First-principles data

r2SCAN+rVV10 predicts that the band of the O-H stretch of OH bonded to Hf (one mode per cell) at the reacting site before the step O-H* + GaEt3 → O-GaEt2* + C2H6 on hydroxylated monoclinic HfO2(-111), with 2.3 terminal OH and 2.3 bridging OH per nm² (1.3 nm² cell) (remark: not checked against measurements) has an IR intensity per cell with the field normal to the surface of 13 km/mol. LDA gives layered hexagonal Zn0.67Mg0.33O with Ce donors on 4.17% of the cation sublattice and compensating metal-site vacancies on 4.17% of it, flat layers imposed (zero external stress, random alloy modelled by one Zn28Mg16Ce2O48 SQS) (remark: not checked against measurements) a relative energy (wurtzite phase = 0) of 32.1 meV per formula unit. r2SCAN gives an aluminum–silicon defect pair (Al(Ge)–Si(Ge)) in α-quartz germanium dioxide (space group P3121) (charge -1, C1 symmetry, local vibrational mode: the 5th highest of 11, in a phonon gap) (remark: its lab check passed, but had no case like this) a harmonic vibrational wavenumber of 672 cm⁻¹, a harmonic wavenumber for ²⁸Si → ³⁰Si isotopic substitution at the Si atom of the defect of 664 cm⁻¹ and a harmonic vibrational frequency with ¹⁸O substituted for ¹⁶O at an O site 1.64 Å from the defect Si atom of 663 cm⁻¹. HSE06 on r2SCAN geometries predicts that an O atom (bonded to 4 In; 3.26 Å from the defect) at interstitial H (charge -1; as H on metal; nearest metals In at 1.8 Å, In at 2.1 Å, In at 3.1 Å, Ga at 3.3 Å and Ga at 3.3 Å) in amorphous oxide of In and Ga in the atomic ratio 1:1 (remark: such values missed their lab check; a learned potential made the glass; usually not the lowest form at this charge; includes a lasting rearrangement of the glass) has a ¹⁷O quadrupole coupling C_Q (eQV_zz/h) of 2.05 MHz. detailed balance with unit sticking on rev-vdW-DF2 gives AlH2(CH3) adsorbed on Al-terminated NiAl(100) (remark: this method missed its lab check on binding energies) a log10 k_des (s⁻¹) at 200 °C of -11.5, a log10 k_des (s⁻¹) at 300 °C of -6.6 and a log10 k_des (s⁻¹) at 400 °C of -3.2. G0W0@ωB97X-D3(BJ)//ωB97X-D3(BJ) gives gaseous SbH2(NCO) (name: dihydrido(isocyanato)antimony) (remark: not checked against measurements) a binding energy of the occupied level numbered 2 from the HOMO, degenerate sets counted once of 10.9 eV, a binding energy of the occupied level numbered 3 from the HOMO, degenerate sets counted once of 12.0 eV, a binding energy of the occupied level numbered 4 from the HOMO, degenerate sets counted once of 13.0 eV, a binding energy of the occupied level numbered 5 from the HOMO, degenerate sets counted once of 15.2 eV, a binding energy of the occupied level numbered 6 from the HOMO, degenerate sets counted once of 15.8 eV and a binding energy of the occupied level numbered 7 from the HOMO, degenerate sets counted once of 17.2 eV. PBEsol on r2SCAN geometries gives one impact of a neutral 25 eV Ar atom on SiO2(101) (α-cristobalite), 4.9 nm⁻² single silanols + 4.9 nm⁻² added HCl (perpendicular incidence, aimed 0.1 Å off the highest Si atom, path 1.42 Å from Cl (2.3 Å above the top) and 0.07 Å from H (0.8 Å above the top), substrate at 0 K) (remark: not checked against measurements; one trajectory, not a mean) a residual energy change ΔE (relaxed slab and departed species at rest minus unperturbed slab and free projectile) of 1.30 eV. PBEsol on r2SCAN geometries gives an extra Mg atom in amorphous W64B20N16 (relaxed from the largest voids, mean over sites) (remark: not checked against measurements; a learned potential made the glass; the glass settled further at some sites) a solution energy with bulk magnesium as the reference state of 0.68 eV. PBEsol on HSE06 geometries predicts that a nitrogen–lithium defect pair (N(O)–Li(i)) in monoclinic gallium oxide (charge +1, spin 1/2, on the O site with 3 Ga at a mean 1.87 Å, about C1 symmetry, nucleus: O with 3 Ga at 1.81 to 1.94 Å, 2.94 Å from the atom with the most spin) has an isotropic hyperfine parameter a for ¹⁷O of -3.02 MHz, an electron–nuclear dipolar coupling constant T for ¹⁷O (A∥ = A_iso + 2T) of -6.17 MHz, a ¹⁷O quadrupole coupling constant of 6.06 MHz and an integrated spin magnetization in the atom's Voronoi volume of 0.037 electrons. PBEsol predicts that the band of the Si-N stretch of NH2 bonded to Hf and Si (4 modes per cell) at the reacting site after the step N-H* + HfCl4 → N-HfCl3* + HCl on β-Si3N4(0001) with 6.0 NH2 and 6.0 NH per nm² (1.5 nm² cell) (remark: such values missed their lab check in r2SCAN+rVV10; the product may have lower forms) has an intensity-weighted mean harmonic frequency of 787 cm⁻¹. r2SCAN+rVV10 gives wurtzite-type AlN with gallium substituted on 4.17% and yttrium on 4.17% of the cation sites (stress-free, single Al44Ga2Y2N48 special quasirandom structure, collective polarization reversal through the hexagonal-BN-like intermediate) a ferroelectric polarization P_s along c, half of the total reversal 2P_s of 131.4 μC cm⁻², an average anion displacement relative to the cations of 1.178 Å and an average effective charge carried by an anion during switching of -2.97 e. rev-vdW-DF2 gives tungsten substituted on a Ti site at the CSL interface between C54-type TiSi2(001) and bilayer graphene (solute coverage 1 atom/0.59 nm², coincidence of 1:4 surface cells, twist angle 0.1°, in-plane strain in graphene of -2.8% and -3.4%, axes ordered a < b < c) (remark: not checked against measurements; an idealized interface, with no sites tried inside the graphene) a solute binding energy at the most stable site relative to a substitutional site in bulk TiSi2, negative if bound of 0.16 eV. HSE06 ΔSCF on r2SCAN+rVV10 geometries predicts that a Sn atom (in C6H18N3Sn; bonded to 3 N, and to 2 N of the surface) of the adsorbed product of the step N-H* + Sn(NMe2)4 → N-Sn(NMe2)3* + HNMe2 on NH2/H-terminated AlN(10-10) (one NH2 on each top-layer Al, one H on each top-layer N) (1.08 nm⁻² coverage) (remark: its lab check passed, but had no case like this; its calibration, in a metal, may not carry over; the product may have lower forms) has a binding energy E_b of the tin 3d5/2 level with respect to the vacuum level of the surface without adsorbates (calibrated to one measured line) of 489.87 eV. PBEsol on r2SCAN geometries predicts that one impact of a neutral 25 eV Ar atom on O/W(110) with 14.2 O per nm² added to the bare surface (incident normal to the surface, aimed at a point 0.1 Å from the highest W atom, on a line 1.59 Å from O 1.2 Å above the top and 1.61 Å from O 1.2 Å above the top, slab at 0 K, at the time of maximum force acting on the projectile) (remark: not checked against measurements; one trajectory, not a mean) has an E_pot − E_pot(slab at rest, projectile at ∞) of 18.04 eV. r2SCAN+rVV10 gives W substituting for Co at the coincidence interface of Si-terminated CoSi2(111) with two sheets of graphene (one solute atom per 1.10 nm², matched at 3:7 surface cells, rotated by 10.9°, graphene strained by 0.1% and 0.1%) (remark: not checked against measurements; an idealized interface, with no sites tried inside the graphene) a segregation energy from its most stable form, off the lattice sites beside an empty Co site, in bulk CoSi2 (negative if bound) (most stable site) of -0.70 eV. r2SCAN with a full core hole predicts that an O atom (neighbours Ga at 1.79 Å (which has 3 O), Ga at 1.87 Å (4 O), Zn at 2.01 Å (4 O); 3.62 Å from the defect) at an O vacancy (charge +2; the missing O was bonded to 1 In, 1 Ga and 1 Zn; nearest metals In at 2.1 Å, Zn at 2.3 Å, Ga at 2.6 Å, Ga at 3.7 Å and Ga at 3.9 Å) in amorphous oxide with a metal composition of In:Ga:Zn = 1:2:1 (remark: such values missed their lab check; a learned potential made the glass) has an O K-edge absorption onset shift relative to the same atom without the defect of -0.66 eV and an O K-edge XANES centroid shift (same atom, with defect minus without) of -0.28 eV.